DFT results

| compound | space group | system | functional | remark | result | expt. |
|---|---|---|---|---|---|---|
| In2SeS | No. 156 | two-dimensional (2D) nanosheet, 2-layer | PBE+D3(BJ) | doubtful | ionization energy 6.0 eV | - |
| Ti3Nb2CN4 | No. 8 | - | PET-MAD-S 1.6 (machine-learned potential) | - | shear modulus (Hill average) 142.9 GPa; Young's modulus (Hill average) 363.3 GPa; Poisson's ratio (Hill average) 0.271 | - |
| WMoSi4 | No. 11 | - | LDA | - | density of states within about 0.4 eV of the Fermi level 0.119 states/eV per atom | - |
| 2H-silver | - | (0001) face, 11.8 Å thick | SCC-DFTB (tight binding) | - | surface energy 1.1 J/m2 | Ag (Fm-3m): mean surface energy = 1.14 J/m² (crystal-vapor) |
| Mg2SnZnO4 | I4mm | - | PBEsol | - | volume 12 Å³/atom | - |
| W2MoN3 | No. 38 | - | LAK | - | density of states within about 0.4 eV of the Fermi level 0.528 states/eV per atom | - |
| L10 CoNi | No. 123 | (110) face, 5.1 Å thick | PBEsol | - | surface energy 2.9 J/m2 | - |
| Al7PAs6 | No. 160 | - | LDA | - | computed widest gap near the Fermi level 1.372 eV; computed gap between filled and empty levels 1.372 eV | - |
| vanadium disulfide (VS2) | No. 164 | two-dimensional (2D) nanosheet, number of layers: 1 | r2SCAN+D3(BJ) | - | density of states within about 0.2 eV of the Fermi level 0.761 states/eV per atom | - |
| HfPt2Se5Te | Cm | (010) surface, 3.8 Å film | PBEsol | - | surface energy 0.5 J/m2 | - |
| wurtzite magnesium telluride | No. 186 | (10-10) face, 11.9 Å thick | PBEsol | - | mean distance to the nearest neighbour 2.740 Å; distance between the film's outermost nuclei 9.757 Å; shortest distance between two atoms 2.669 Å | - |
| Fe2O3 | R-3c | (10-11) surface, 5.8 Å film | PBEsol | - | density of states within about 0.2 eV of the Fermi level 0.780 states/eV per atom; spin polarisation near the Fermi level -48.70 %; largest spin moment on one atom 2.414 μB | - |